Computed values

Q: What does BEEF-vdW give for Na substituting for Li in Li$_{2}$Cu$_{2}$TeO$_{6}$ (C2/m) (1 out of 8) (remark: doubtful: it includes the strain energy of another functional's geometry)?
A: The substitutional energy is 0.55 eV.

Q: What does GGA-PBEsol give for Cd substituting for Ag (site 1 of 3) in SrMg2Ag9 (C2/m) (1 in 27)?
A: The density of states N(E) averaged over approximately E$_{F}$ ± 0.4 eV is 0.346 states/eV per atom.

Q: What does GGA-PBEsol give for a neutral Ca-on-Al antisite in CaAlF6 (Fm-3m) (32-atom cell)?
A: The density of states N(E) averaged over approximately E$_{F}$ ± 0.4 eV is 1.229 states/eV per atom.

Task: estimate the HSE result for Zr$_{8}$ZnO$_{9}$ (P1) (intermediate pair) (remark: doubtful: it includes the strain energy of another functional's geometry).
Answer: pair binding energy (negative = bound) -0.224 eV

Task: estimate the HSE result for TaIrCu$_{4}$ (F$\bar{4}$3m).
Answer: heat of formation -0.14 eV/atom

Q: What does GGA-PBEsol give for ZrMoCN (P3)?
A: The density of states N(E) averaged over approximately E$_{F}$ ± 0.4 eV is 0.471 states/eV per atom.

Task: estimate the SOGGA11 result for In substituting for Mo in majindeite (Mg$_{2}$Mo$_{3}$O$_{8}$) (1 out of 6) (remark: doubtful: it includes the strain energy of another functional's geometry).
Answer: substitutional energy 3.10 eV

Q: What does PBEsol+DMFT give for MnIrCoSi (Imm2)?
A: The largest long-lived d-shell local moment in the paramagnetic state is 3.481 μB and the max. instantaneous d moment is 3.651 μB.

Task: estimate the rMS-RPBEl result for a neutral Ra vacancy in RaHfO$_{3}$ (Pm$\bar{3}$m) (35-atom host supercell).
Answer: total spin moment m$_{s}$ of the cell 2 μB and largest atomic spin magnetic moment 0.105 μB

Q: What does PBEsol+D3(BJ) give for a neutral Ga-on-Sb antisite (site 3 of 4) in Ga3Al3As2Sb4 (Pm) (24-atom cell)?
A: The calculated ε(lowest unoccupied) − ε(highest occupied) is 0.000 eV.

Experiment gives undoped WSe2 (2H, P63/mmc) a band gap of 1.2 eV (bulk, indirect).
Q: What does r2SCAN+rVV10 give for Pt substituting for W in 2H-WSe2 (P63/mmc) (12.5% Pt)?
A: The calculated maximum gap around the Fermi energy is 0.350 eV and the calculated ε(lowest unoccupied) − ε(highest occupied) is 0.350 eV.

Task: estimate the HSE result for Au substituting for Rh in TaNbMoRh (F-43m) (1 in 8).
Answer: density of states N(E) averaged over approximately E$_{F}$ ± 0.4 eV 0.681 states/eV per atom

Q: What does r²SCAN give for Sn substituting for As (site 4 of 4) in InGa6As7 (Imm2) (1 in 14)?
A: The a-axis lattice constant is 4.022 Å, the lattice constant b is 28.60 Å, the lattice parameter c is 5.825 Å, the average distance from the impurity site to the 4 nearest atoms is 2.602 Å and the volume change per atom is 1.834 %.

Task: estimate the SevenNet-l3i5 (machine-learned potential) result for V$_{3}$PO$_{7}$ (R3m).
Answer: shear modulus (VRH average) 29.72 GPa, Young's modulus (Voigt–Reuss–Hill average) 82.91 GPa, C11 143.6 GPa, C12 108.7 GPa, C13 124.8 GPa and C33 224.1 GPa

Task: estimate the PET-OMat-S+D3(BJ) (machine-learned potential) result for a neutral Se vacancy (site 2 of 3) in a sheet of ordered HfS$_{0.5}$Se$_{1.5}$ (36-site supercell, all Δμ = 0 relative to the elemental phases).
Answer: formation energy 2.98 eV

Task: estimate the r²SCAN result for ScTa$_{6}$Nb$_{2}$ (Immm).
Answer: density 13.10 g/cm³, mean nearest-neighbor separation 2.815 Å, a-axis lattice constant 3.336 Å, lattice constant b 9.971 Å, lattice parameter c 10.03 Å and average distance between Nb and its 8 nearest neighbours 2.876 Å

Task: estimate the SCAN result for Sc substituting for Mg in Rb$_{2}$NaMgF$_{6}$ (Fm$\bar{3}$m) (1 out of 4).
Answer: density of states N(E) averaged over approximately E$_{F}$ ± 0.4 eV 1.273 states/eV per atom

Q: What does GGA-PBEsol give for a neutral O interstitial in PtAu$_{2}$ (P$\bar{3}$m1) (27-atom host supercell)?
A: The largest host-atom relaxation distance is 0.280 Å.

Task: estimate the HSE result for Li$_{2}$MgZrS$_{4}$ (P2/m) (remark: doubtful: it includes the strain energy of another functional's geometry).
Answer: heat of formation -1.62 eV/atom

Q: What does SOGGA11 give for S substituting for C in Nb$_{2}$AlC MAX phase (1 out of 8)?
A: The density of states N(E) averaged over approximately E$_{F}$ ± 0.4 eV is 0.417 states/eV per atom.

Task: estimate the SevenNet-l3i5 (machine-learned potential) result for the (110) face of MgAg$_{8}$Sn$_{2}$ (C2/m) (slab thickness = 3.9 Å).
Answer: specific surface energy 0.73 J/m2

Task: estimate the GGA-PBEsol result for a neutral Ir vacancy (next to 10 Ir and 2 Zr) in ZrIr$_{7}$ (Fm$\bar{3}$m) (32-atom host supercell).
Answer: density of states N(E) averaged over approximately E$_{F}$ ± 0.4 eV 0.766 states/eV per atom

Q: What does r²SCAN give for the (001) face of Sr$_{4}$Ag (I4/m) (slab thickness = 4.0 Å)?
A: The specific surface energy is 0.47 J/m2.

Q: What does HSEsol give for Y$_{3}$NbRu$_{4}$ (P4/mmm)?
A: The density of states N(E) averaged over approximately E$_{F}$ ± 0.4 eV is 0.334 states/eV per atom.

Task: estimate the GGA-PBEsol result for Y21Se12Cl2 (P-1) (middle pair).
Answer: density of states N(E) averaged over approximately E$_{F}$ ± 0.4 eV 0.724 states/eV per atom and pair binding energy (negative = bound) 0.048 eV

Task: estimate the HSE result for the (110) face of CaY$_{2}$Cu (P4/mmm) (slab thickness = 9.9 Å).
Answer: calculated band gap 0.00 eV

Q: What does GGA-PBEsol give for Al2B4As3PSb2 (Cm) (remark: doubtful)?
A: The electron effective mass is 0.32 m_0.

Task: estimate the GGA-PBEsol result for Co substituting for In in CuAu-type copper indium sulfide (1 out of 8) (remark: doubtful: the moment doesn't fit the electron count, so bands are partly filled on this k-mesh).
Answer: total spin moment m$_{s}$ of the cell 2.889 μB and largest atomic spin magnetic moment 1.945 μB

Task: estimate the r2SCAN+SOC result for a 2D sheet of Mn$_{2}$Ga$_{2}$Se$_{5}$ (P$\bar{3}$m1) (1-layer) (remark: not the ground state).
Answer: WF 4.05 eV

Q: What does WC give for Pb substituting for In (site 2 of 2) in ordered In$_{0.75}$Al$_{0.25}$N (Pmm2) (1 out of 12)?
A: The calculated maximum gap around the Fermi energy is 0.550 eV and the calculated ε(lowest unoccupied) − ε(highest occupied) is 0.000 eV.

Q: What does HSE give for Sb substituting for S (next to 2 Cd and 2 Mg) in ordered Mg$_{0.4}$Cd$_{0.2}$Zn$_{0.4}$S (I$\bar{4}$m2) (1 out of 25)?
A: The calculated maximum gap around the Fermi energy is 1.274 eV, the calculated ε(lowest unoccupied) − ε(highest occupied) is 1.181 eV, the total spin moment m$_{s}$ of the cell is 1 μB and the largest atomic spin magnetic moment is 0.320 μB.

Task: estimate the PBEsol+DMFT result for Nb$_{6}$CuAs$_{2}$ (P$\bar{6}$2m).
Answer: calculated band gap 0.00 eV